- FeSbAs [#14]: r2SCAN electrons per atom (filled shells, As 4s) 1.7, band centre from the Fermi level (filled shells, As 4s) -11.08 eV, electrons per atom (filled shells, As 4p) 3.6, band centre from the Fermi level (filled shells, As 4p) -3.41 eV
- InFe2Ti3 [#123]: r2SCAN log moment slope with log volume 2.20, hydrostatic bulk modulus 113 GPa
- Ta5Ru6Zn [Cmmm]: r2SCAN unscreened plasma energy of free electrons 3.73 eV, least unscreened plasma energy over polarisations 3.29 eV, lowest plasmon 17.06 eV, sunlight absorbed by an opaque piece 45 %, daylight through a 10 nm film 17 %, width of hyperbolic range 0.00 eV
- Zn6Cu6Sr [#71]: r2SCAN mean Bader charge (Sr) 1.33 e, mean Bader charge (Cu) -0.26 e, mean Bader charge (Zn) 0.04 e
- NpBiNa2Se4 [#10]: HSE06 calculated least direct gap 1.60 eV
- AlSrGe3 [#107]: r2SCAN resistivity times mean free path along worst axis 161 ×10⁻¹⁶ Ω m²
- 4H-NbSe2 [P-6m2]: r2SCAN+rVV10 mean Bader basin volume (Nb) 13.7 Å³, mean Bader basin volume (Se) 26.5 Å³
- Mo5Nb4Ta [#123]: r2SCAN mean Bader charge (Ta) 0.55 e, mean Bader charge (Nb) 0.57 e, mean Bader charge (Mo) -0.57 e